Computed values

Formula; Symmetry; System; Functional; Result
HfZrO4; I41/a; (114) facet, outermost layer half a plane of O, subsurface half a plane of O and HfZr; r2SCAN; Δz of surface O (positive away from the slab center) 0.11 Å
Ag6GeO4(SO4); I41/amd; (101) facet, outermost layer half a plane of Ag2O2, subsurface 2 O; r2SCAN; "Δz of surface Ag (positive away from the slab center) -0.70 Å; Δz of surface O (positive away from the slab center) 0.19 Å"
Ge2SeS; Pmc21; (110) facet, outermost layer SeS, subsurface Ge; r²SCAN+rVV10; "Δz of surface S (positive away from the slab center) -0.21 Å; Δz of surface Se (positive away from the slab center) 0.18 Å"
InNbO4; C2/m; (010) facet, outermost layer InNbO4, subsurface InNbO4; r2SCAN; "Δz of surface Nb (positive away from the slab center) -0.11 Å; Δz of surface In (positive away from the slab center) 0.03 Å"
LaAlSi2; P-3m1; (10-11) facet, outermost layer Si, subsurface Al; r2SCAN; Δz of surface Si (positive away from the slab center) -0.21 Å
Ba2As2S5; Pca21; (210) surface, ending in Ba (out of Ba4S2) over S, S (out of AsS3), half a plane of S, AsS2 (out of AsS3), AsS2, Ba3S2 (out of Ba4S2) and As; r²SCAN+rVV10; Δz of surface Ba (positive away from the slab center) -0.23 Å
Sr4MgZn; P4/mmm; (101) facet, outermost layer Sr, subsurface Sr and MgZn; r2SCAN; Δz of surface Sr (positive away from the slab center) 0.31 Å
GdZnGa; P63/mmc; (10-12) facet, outermost layer ZnGa, subsurface 2 Gd; r2SCAN; "Δz of surface Zn (positive away from the slab center) -0.32 Å; Δz of surface Ga (positive away from the slab center) -0.23 Å"
ErAsTe; Pnma; (101) facet, outermost layer ErTe, subsurface Te; r2SCAN; "Δz of surface Er (positive away from the slab center) -0.38 Å; Δz of surface Te (positive away from the slab center) 0.13 Å"
Ca5Au2; C2/c; (110) facet, outermost layer Ca, subsurface Au; r2SCAN; Δz of surface Ca (positive away from the slab center) -0.07 Å
alpha-MgH2; P42/mnm; (100) facet, outermost layer H, subsurface Mg; r2SCAN; Δz of surface H (positive away from the slab center) 0.12 Å
C26H24MnN6O2S2; P-1; (001) surface, ending in half a plane of Mn over H, CN, N, C, C2H and HN; r²SCAN+rVV10; Δz of surface Mn (positive away from the slab center) -1.01 Å
columbite-type MgV2O6; -; (110) facet, outermost layer O, subsurface O and V; r2SCAN; Δz of surface O (positive away from the slab center) 0.04 Å
C9H7BrCuN3O2; P-1; (111) facet, outermost layer CNH2Br, subsurface CuC4N2H; r²SCAN+rVV10; "Δz of surface Br (positive away from the slab center) 0.07 Å; Δz of surface C (positive away from the slab center) 0.33 Å; Δz of surface N (positive away from the slab center) 0.38 Å"
La3MnFeS7; P63; (11-20) facet, outermost layer La, subsurface LaS2; r2SCAN; Δz of surface La (positive away from the slab center) -0.41 Å
NbGa3; I4/mmm; (112) surface, ending in NbGa3 over NbGa3; r2SCAN; Δz of surface Nb (positive away from the slab center) -0.10 Å
BaV3O8; P-1; (102) surface, ending in half a plane of O over O; r²SCAN+U; Δz of surface O (positive away from the slab center) -0.46 Å
kyawthuite (BiSbO4); C2/c; (301) surface, ending in BiSbO4 over BiSbO4; r2SCAN; "Δz of surface Bi (positive away from the slab center) -0.17 Å; Δz of surface Sb (positive away from the slab center) -0.12 Å"
skutterudite NiSb3; -; (100) facet, outermost layer half a plane of Sb, subsurface Sb and Ni; r2SCAN; Δz of surface Sb (positive away from the slab center) 0.02 Å
WBe12; I4/mmm; (110) facet, outermost layer half a plane of Be, subsurface 2 Be and 2 Be; r2SCAN; Δz of surface Be (positive away from the slab center) -0.08 Å
scheelite-type NaReO4; -; (001) facet, outermost layer 2 O, subsurface NaRe; r2SCAN; Δz of surface O (positive away from the slab center) 0.02 Å
Ga(SO4)F; C2/c; (10-1) facet, outermost layer O, subsurface GaSO2F; r2SCAN; Δz of surface O (positive away from the slab center) 0.12 Å
Sr2Cu2ZrSe5; C2/m; (20-1) facet, outermost layer half a plane of ZrSe2, subsurface Cu; r2SCAN; Δz of surface Zr (positive away from the slab center) -0.63 Å
RbCdBr3; Pnma; (100) facet, outermost layer Br, subsurface Rb; r²SCAN+rVV10; Δz of surface Br (positive away from the slab center) -0.05 Å
Ba15SrCa4; P4/mmm; (115) facet, outermost layer Ba15SrCa4, subsurface Ba15SrCa4; r2SCAN; Δz of surface Sr (positive away from the slab center) 0.20 Å
YScCu; Pnma; (100) facet, outermost layer Cu, subsurface Sc; r2SCAN; Δz of surface Cu (positive away from the slab center) -0.36 Å
Ti2CN; P4/mmm; (110) facet, outermost layer Ti2CN, subsurface Ti2CN; r2SCAN; "Δz of surface Ti (positive away from the slab center) -0.10 Å; Δz of surface N (positive away from the slab center) -0.03 Å; Δz of surface C (positive away from the slab center) 0.06 Å"
Y2ScCrS6; P21/c; (010) surface, ending in S over S and Y; r2SCAN; Δz of surface S (positive away from the slab center) -0.18 Å
wurtzite InSb; P63mc; (21-30) surface, ending in InSb over InSb; r²SCAN+rVV10; "Δz of surface In (positive away from the slab center) -0.67 Å; Δz of surface Sb (positive away from the slab center) 0.24 Å"
Ba3Sn5; Cmcm; (110) facet, outermost layer Sn, subsurface Sn and 2 Ba; r2SCAN; Δz of surface Sn (positive away from the slab center) 0.10 Å
LaOS; Cmce; (110) surface, ending in La over S; r2SCAN; Δz of surface La (positive away from the slab center) -0.29 Å
CrSiF6; P-1; (010) facet, outermost layer F, subsurface 2 F; r²SCAN+U; Δz of surface F (positive away from the slab center) -0.04 Å